| compound | space group | system | method | remark | result |
|---|---|---|---|---|---|
| β-gallium oxide | - | Sn substituting for Ga neighboring the O self-interstitial (Sn$_\text{Ga}$–O$_\text{i}$), charge 0, spin 1/2, on the Ga site with 6 O at a mean 2.00 Å, about C1 symmetry, nucleus: Ga with 5 O at 1.86 to 2.01 Å, 2.01 Å from the atom with the most spin | DFT-HSE06 | this charge is never the stable one | C$_{Q}$(⁶⁹Ga) 20.0 MHz; η 0.71; spin-up minus spin-down electron count in the atom's Voronoi cell -0.010 electrons; s-orbital spin population in the atom's PAW sphere -0.005 electrons; N$_{p}$↑ − N$_{p}$↓ in the atom's PAW sphere -0.007 electrons |
| wurtzite GaN | P63mc | Cd on Ga's site next to Mn on Ga's site, charge +1, spin 1, about Cs symmetry, nucleus: Ga with 4 N at 1.92 to 2.01 Å, 3.22 Å from the atom with the most spin, mean of 2 alike | r²SCAN on HSE06 geometries | - | C$_{Q}$(⁶⁹Ga) 27.7 MHz; spin-up minus spin-down electron count in the atom's Voronoi cell 0.011 electrons |